Q: What does DFT-r2SCAN give for an O vacancy with added 2 H near the interface of SiO2 on relaxed Si0.25Ge0.75(001) (0.0 Å into the amorphous SiO2 from interface 1) (remark: one site in one model; one charge is only metastable; the passivant doesn't stay bonded at the defect; the same calculation in HSE06 missed its lab check)?
A: The defect transition level (+2/+1) above E<sub>V</sub> of Si<sub>0.25</sub>Ge<sub>0.75</sub> is -0.30 eV, the defect transition level (+2/0) above E<sub>V</sub> of Si<sub>0.25</sub>Ge<sub>0.75</sub> is -1.81 eV and the defect transition level (+1/0) above E<sub>V</sub> of Si<sub>0.25</sub>Ge<sub>0.75</sub> is -3.31 eV.

Q: What does HSE06 on r2SCAN geometries give for an O atom (bonded to 3 Ga; 3.08 Å from the defect) at an O vacancy (charge 0; the missing O was bonded to 3 Ga; nearest metals Ga at 1.4 Å, Ga at 1.8 Å, Ga at 2.2 Å, Ga at 3.4 Å and Ga at 3.4 Å) in amorphous In-Ga-O with In:Ga = 1:5 (remark: such values missed their lab check; a learned potential made the glass)?
A: The ¹⁷O QCC (C_Q) is 6.52 MHz.

Task: estimate the DFT-r2SCAN result for F-43m ZnSe containing 3.4×10²⁰ cm⁻³ of Cl_Se defects (1.56% of Se sites) (periodic array of neutral dopants, at the undoped r2SCAN lattice, no spin-orbit coupling) (remark: not checked against measurements).
Answer: number of free electrons donated by each dopant atom 1

Task: estimate the r2SCAN+rVV10 result for a free-standing ZrO<sub>2</sub> slab (parent phase: monoclinic P21/c, orientation: (001), cation layers: 6) (2×1 cell, bare, doped with 1 Al for Zr and 1 F for O per 54 Å² cell, dopants in the second cation layer) (remark: not checked against measurements; the k-mesh can miss a band edge).
Answer: dopant-side surface ionization potential 8.07 eV, ionization energy I of the face farther from the dopants 8.11 eV, E<sub>EA</sub> at the dopant-side face 3.75 eV, electron affinity (EA) at the face farther from the dopants 3.79 eV and calculated band gap (counting any surface states) 4.32 eV

Task: estimate the DFT-HSE06 result for the Hf<sub>In</sub>–W<sub>In</sub> complex in IGZO (space group P2/m, No. 10) (with its cations ordered, on the In site with 6 O neighbours at a mean 2.19 Å and the In site with 6 O neighbours at a mean 2.19 Å, net spin 1 μB at charge +3 and 2 μB at charge +2, in a metastable form at charge +2) (remark: the pair isn't bound at some charges).
Answer: E(+3/+2) - E<sub>VBM</sub> 2.51 eV and E<sub>CBM</sub> - E(+3/+2) 0.51 eV

Q: What does r2SCAN with HSE06 band edges give for a Ni<sub>Al</sub> center in ordered Ga<sub>0.25</sub>Al<sub>0.75</sub>P (space group P-43m, No. 215) (an ordered alloy, in the growth that favours it most, with chemical potentials relative to the elements of -0.66 eV for Ni and -1.19 eV for Al) (remark: not checked against measurements)?
A: The defect formation energy ΔH<sub>D</sub>,q (q = 0, E<sub>F</sub> = E<sub>V</sub>) is 1.96 eV, the defect formation energy ΔH<sub>D</sub>,q (q = -1, E<sub>F</sub> = E<sub>V</sub>) is 2.96 eV, the defect formation energy ΔH<sub>D</sub>,q (q = -2, E<sub>F</sub> = E<sub>V</sub>) is 5.07 eV and the formation energy with the Fermi level at midgap is 1.80 eV.

Q: What does PBE0-D3(BJ)//ωB97X-D3(BJ) give for the gas-phase dissociative electron attachment e⁻ + Y(OH)(OiPr)2 → Y(OH)(OiPr) + OiPr⁻ (remark: not checked against measurements)?
A: The thermodynamic threshold energy at 0 K is 2.96 eV.

Q: What does r2SCAN on r2SCAN+rVV10 geometries give for the reaction Si-Si + H2 → Si-H + H-Si of one molecule with one Si-Si bond in amorphous Si<sub>40</sub>O<sub>70</sub> (SiOₓ, x = 1.75) (at one 2.37 Å bond picked for a low transition state and for a low product, with the attacked Si bonded to 3 O and 1 Si, and the leaving Si to 3 O and 1 Si at angles of 107°, 110° and 112° to the bond) (remark: not checked against measurements; the glass is a bond-switching model)?
A: The initial-state energy (molecule next to the bond) referenced to the free gas and the bare glass is -0.02 eV.

Task: estimate the DFT-HSE06 result for Re on Mg's site in MgO (space group Fm-3m) (charge +2, spin 3/2, about Oh symmetry, nucleus: Mg with 6 O at 2.05 to 2.15 Å, 3.04 Å from the atom with the most spin, mean of 12 alike) (remark: the isotropic part lacks core polarization).
Answer: isotropic hyperfine constant a(²⁵Mg) -0.52 MHz and b(²⁵Mg) = (A∥ − a)/2 -0.16 MHz

Q: What does harmonic transition-state theory on optB88-vdW//rev-vdW-DF2 give for the reaction Ni(dmap)2* → Ni(CH3N(CH3)CH2C(CH3)O)(dmap)* + H* on Ni/Si-terminated NiSi(111) precovered with 1.3 dmap per nm² (1.54 nm² cell, dmap: 1-dimethylamino-2-propoxide) (remark: the same calculation in rev-vdW-DF2 missed its lab check on clean surfaces' barriers; the barrier may be far too high, as the path may not begin at the reactant's lowest pose; may be too fast, as any rise to the separated fragments isn't counted)?
A: The log10 k<sub>fwd</sub> (s⁻¹) at 200 °C is -7.4, the log10 k<sub>fwd</sub> (s⁻¹) at 300 °C is -3.5, the log10 k<sub>fwd</sub> (s⁻¹) at 400 °C is -0.6 and the log10 of the probability of reaction per impinging gas molecule at 300 °C, provided the layer does not block it is 0.0.

Q: What does DFT-r2SCAN give for ZrO<sub>2</sub> in the tetragonal P42/nmc structure with Nd replacing 6.25% of the cations, charge-balanced by vacancies on 1.56% of the O sites (clamped to the polar phase's (001) plane at 0% biaxial strain, in its own lowest orientation, one quasi-random Zr30Nd2O63 cell) (remark: not checked against measurements)?
A: The mean high-frequency relative permittivity is 4.98.

Q: What does HSE06 on r2SCAN geometries give for an O atom (bonded to 2 In and 2 Zn; 3.53 Å from the defect) at an O vacancy with one H 2.1 Å away (charge -1; as H on metal; the missing O was bonded to 3 In and 1 Zn; the metals nearest to the vacant site are In at 1.6 Å, In at 1.8 Å, Zn at 2.4 Å, In at 2.8 Å and In at 3.5 Å) in amorphous In-Ga-Zn-O (In:Ga:Zn = 10:1:1) (remark: such values missed their lab check; a learned potential made the glass; it may ionize in a larger cell; metals trap two of the electrons, and in HSE06 such forms are almost never as stable as charge +1)?
A: The ¹⁷O QCC (C_Q) is 1.28 MHz.

Task: estimate the LDA on r2SCAN+rVV10 geometries result for a shorted capacitor of polar (Pca21) Hf0.5Zr0.5O2 (001) between Mo(110) electrodes (8 cation planes thick, ordered alloy, bcc Mo strained to fit the film, abrupt single-domain model, polarization counted from cubic fluorite, polarized from bottom to top, with one O vacancy between cation planes 7 and 8 from the bottom, on a site that is threefold in the bulk, one per 79 Å², neutral cell) (remark: not checked against measurements).
Answer: uncorrected energy cost of creating a vacancy, taking O<sub>2</sub> at 0 K as the reference state 6.05 eV

Task: estimate the PBEsol ΔSCF on r2SCAN+rVV10 geometries result for an F atom (bonded to Ti of the surface) of reacted CF2 (split into CF (on Si and Ti) and F (on Ti)) on bare C54-TiSi2(001) (coverage 0.64 per nm²) (remark: its lab check passed, but had no case like this; the thin slab distorts; the surface is metastable, as it has a lower form; other products may be lower).
Answer: E<sub>B</sub>(F 1s) (E<sub>F</sub> = 0, calibrated to one experimental line) 683.83 eV

Q: What does DFT-r2SCAN give for heavily doped SiGe (F-43m) with 1.56% substitution of Si by V ([V] = 3.7×10²⁰ cm⁻³) (ordered alloy, periodic array of neutral dopants, at the undoped r2SCAN lattice, no spin-orbit coupling) (remark: not checked against measurements)?
A: The distance of the Fermi level below the top of the valence band when as many holes are added to the undoped host's rigid bands is 0.190 eV and the rigid-band density of states at the Fermi level of the undoped host at the same hole concentration is 3e+21 per eV per cm³.

Q: What does HSE06 ΔSCF on r2SCAN geometries give for a metal with a share of the trapped electrons at an O vacancy holding one H (charge -1; with two electrons trapped on metals) in amorphous In-Ga-Zn-O (In:Ga:Zn = 3:1:1) (remark: not checked against measurements; a learned potential made the glass; without the cell's charged background, about 0.2 eV higher per unit of positive charge; most sites may ionize in a larger cell; some sites include a lasting rearrangement of the glass; most sites are probably less stable than at charge +1)?
A: The In 3d BE shift vs. the defect-free film's In mean (average of 33 In sites) is -0.48 eV, the minimum In 3d core-level shift (CLS) across 33 In sites, referenced to the mean In binding energy in the defect-free film is -1.07 eV, the highest indium 3d binding-energy shift among the 33 sites occupied by indium, with that element's mean in the defect-free film taken as zero is -0.10 eV, the average In 3d chemical shift for indium bonded to 3 O (7 sites, relative to the mean indium binding energy in the defect-free film) is -0.69 eV, the average In 3d chemical shift for indium bonded to 4 O (21 sites, relative to the mean indium binding energy in the defect-free film) is -0.45 eV and the average In 3d chemical shift for indium bonded to 5 O (3 sites, relative to the mean indium binding energy in the defect-free film) is -0.38 eV.